DFT results

| Formula | Symmetry | System | Theory | Remark | Result |
|---|---|---|---|---|---|
| α-quartz SiO2(0001) with a geminal silanol surface concentration of 9.7 × 10¹⁴ cm⁻² | - | Al atom (bonded to 2 C and Cl, and to O of the surface) of intact adsorbed AlMe2Cl, coverage 0.70 per nm² | r2SCAN+rVV10 | - | shortest Al–C bond length 1.95 Å; Al-C bond length (max) 1.96 Å; d(Al–Cl) 2.20 Å; Al–O bond length to the surface 1.95 Å; height z (z = 0 at the top heavy atom of the adsorbate-free surface) 1.8 Å |
| gas-phase reaction Ba(NMe2)2 → Ba(NMe2) + NMe2 | - | - | r2SCAN-D4//PBE0-D3(BJ) | not checked against measurements | reaction enthalpy for bond cleavage at 298 K 242.8 kJ mol⁻¹ |
| amorphous HfO2 with 6.7 OH per 100 Å² of surface | - | reaction OH* + MeSH → SMe* + H2O (MeSH = methanethiol), 1.19 nm² cell | HSE06-D3(BJ)//r2SCAN+rVV10 | r2SCAN+rVV10 missed its lab check on barriers; an unconfirmed saddle; one patch of a glass that a learned potential made; the saddle may be that of another motion | transition-state energy relative to the adsorbed state 0.43 eV; apparent activation energy relative to the separated reactants -0.52 eV |
| SiBrCl3 adsorbed on Si/Ti-terminated C54-TiSi2(131) (axes a < b < c) | - | - | optB88-vdW//rev-vdW-DF2 | the same calculation in rev-vdW-DF2 missed its lab check on binding energies | free energy of adsorption with harmonic vibrational contributions at 200 °C and 10 Pa 0.21 eV; free energy of adsorption with harmonic vibrational contributions at 300 °C and 10 Pa 0.45 eV; free energy of adsorption with harmonic vibrational contributions at 400 °C and 10 Pa 0.69 eV |
| Ir | Fm-3m | randomly located boron interstitial defects (B_i), 2.9 per 100 lattice sites | r2SCAN on PBEsol geometries | - | approx. Ir share of PDOS(E_F) 100 %; approx. B share of PDOS(E_F) 0.0 % |
| Kr–Cd pair (neutral atoms, isolated) | - | lowest electronic state found, relative to the separate atoms | scalar-relativistic CCSD(T) | not checked against measurements | interaction potential at an internuclear distance of 0.45 Å 3512.2 eV; interaction potential at an internuclear distance of 0.5 Å 2533.1 eV; interaction potential at an internuclear distance of 0.6 Å 1433.3 eV; interaction potential at an internuclear distance of 0.7 Å 868.0 eV; interaction potential at an internuclear distance of 0.8 Å 533.9 eV; interaction potential at an internuclear distance of 0.9 Å 327.5 eV |
| gas-phase dissociation Ti(NH2)2(NMe2)2 → Ti(NH2)2(NMe2) + NMe2 | - | - | ωB97M-V//ωB97X-D3(BJ) | not checked against measurements | BDE(0 K) 3.09 eV |
| the gas-phase ion-pair formation e⁻ + Nb(O)H2 → Nb(O)H⁺ + H⁻ + e⁻ | - | - | r2SCAN-D4//ωB97X-D3(BJ) | not checked against measurements | minimum energy thermochemically required for the reaction at 0 K 9.86 eV |
| cleavage of the Si–N bond of the silicon nitride cluster model Si(NH2)(OH)2-NHSiH3 by HF in aqueous solution | - | 3 further explicit waters, etchant at 1 mol/L, associative path | ωB97M-V/SMD//B3LYP-D4 | this method missed its lab check | ΔG_PC relative to isolated reactants (T = 25 °C) -76.7 kJ mol⁻¹ |
| AlH3(N(CH3)3)/Mo(110) | - | - | RPBE//rev-vdW-DF2 | the same calculation in rev-vdW-DF2 missed its lab check on binding energies; some starts fell apart, so it may be short-lived | free energy of adsorption with harmonic vibrational contributions at 200 °C and 10 Pa -1.26 eV; free energy of adsorption with harmonic vibrational contributions at 300 °C and 10 Pa -0.99 eV; free energy of adsorption with harmonic vibrational contributions at 400 °C and 10 Pa -0.73 eV |
| aqueous cleavage of the Si-H bond of Si(OSiH3)(SiH3)(OH)-H (a cluster model of silicon with oxygen) by HF2⁻ | - | 3 further explicit waters, etchant at 1 mol/L, associative path | r2SCAN-D4/SMD//B3LYP-D4 | this method missed its lab check | Gibbs free energy of association of the separated reactants into the reactant complex at 25 °C 12.9 kJ mol⁻¹; Gibbs free energy change at 25 °C from the separated reactants to transition state 1 (Si-F bond-forming step) 38.7 kJ mol⁻¹; Gibbs energy of the addition intermediate at 25 °C measured from the isolated reactants 22.2 kJ mol⁻¹; free energy of the second transition state (Si–H bond breaking and hydrogen transfer) with respect to the isolated reactants at 25 °C 28.1 kJ mol⁻¹; ΔG_PC relative to isolated reactants (T = 25 °C) -89.0 kJ mol⁻¹ |
| oxygen vacancy in amorphous indium–gallium–zinc oxide (In:Ga:Zn atomic ratio 2:1:2) | - | mean over samples, Fermi level at the conduction band minimum, against ½O2 | HISS | a learned potential made the glass; not checked against measurements | defect formation energy at the lowest-energy site, q = +2 2.62 eV; defect formation energy at the lowest-energy site, q = 0 2.64 eV |
| polar orthorhombic (Pca21) Hf0.5Zr0.5O2 with Ga on 12.5% of the cation sites and compensating vacancies on 3.12% of the O sites | - | (001) film at -2% biaxial strain, one quasi-random Hf14Zr14Ga4O62 cell, single domain, axis 1 the long one and 3 along the polarization as counted from fluorite | r2SCAN+rVV10 | not checked against measurements | stress-form piezoelectric constant (e33) -1.04 C/m²; stress-form piezoelectric constant (e31) -1.19 C/m²; stress-form piezoelectric constant (e32) -1.74 C/m²; stress-form piezoelectric constant (e15) -0.09 C/m²; stress-form piezoelectric constant (e24) 0.67 C/m² |
| 3C-SiC (space group F-43m) with 1.56% of the Si atoms replaced by Al (7.6×10²⁰ cm⁻³) | - | periodic array of neutral dopants, at the undoped r2SCAN lattice | r2SCAN meta-GGA | not checked against measurements | (E_VBM − E_F)_SOC − (E_VBM − E_F)_noSOC for the rigid-band pristine host with the same number of holes 0.005 eV |
| clean Ge(001)-(2×1) apart from the reaction site | - | reaction BH* → B* + H* (decomposition of an adsorbed fragment; the group's H moves to a surface Ge atom that is bonded to its site) bridging neighbouring atoms of two dimers in one row (Ge and Ge), 2.56 nm² cell | r2SCAN+rVV10 | not checked against measurements; the surface rearranged as it relaxed | reaction energy to the product at the most stable site found 0.68 eV |
| silicon–hydrogen bond scission in Si(OH)3-H on reaction with OH⁻ under aqueous conditions | - | 3 further explicit waters, etchant at 1 mol/L, associative path | ωB97M-V/SMD//B3LYP-D4 | this method missed its lab check | overall free-energy barrier ΔG‡ (25 °C, largest climb from the reactants or any earlier minimum) 49.8 kJ mol⁻¹; log10 of the Eyring rate constant per bond (s⁻¹) at 25 °C and 1 M etchant 4.1; log_10 of the per-bond second-order Eyring rate constant (M⁻¹ s⁻¹) at 25 °C in the dilute limit 5.6 |